| Compound | Space group | System | Functional | Result |
|---|---|---|---|---|
| tetragonal Li3VS4 | I-42m, #121 | - | r²SCAN+rVV10 | net spin moment 0.00 μ_B/atom |
| Br\|Ge2\|H at −0.45% strain with 19.35×10¹² holes per cm² | - | - | DFT (r2SCAN) | Stark shift ΔEg 28 meV; capacitive equivalent thickness 1.40 nm |
| cubic BaP | Fm-3m, #225 | (100)-oriented surface | r²SCAN+rVV10 | surface formation energy 0.42 J/m2 |
| KVTeO6 | P21/m | - | r²SCAN+U | average volume per atom 15.7 A^3/atom |